Calculated properties

At the HSE06 ΔSCF on r²SCAN+rVV10 geometries level, a surface Cu atom (bonded to O and H, and to C of the adsorbate; 0.7 Å below the adsorbate-free surface's top heavy atom) beside reacted SiH2(NHtBu)2 (split into C8H21N2Si (on Cu and O) and OH (with O from the slab, with no bond to the surface)) on pristine Cu₂O (111) facet (surface concentration Γ = 0.81 nm⁻²) (remark: its lab check passed, but had no case like this; another termination may be more stable; the surface is metastable, as it has a lower form; includes a rearrangement of the slab; other products may be lower; less sure for a transition metal in a compound) shows a Cu 2p3/2 binding energy shift relative to the substrate peak of 0.36 eV.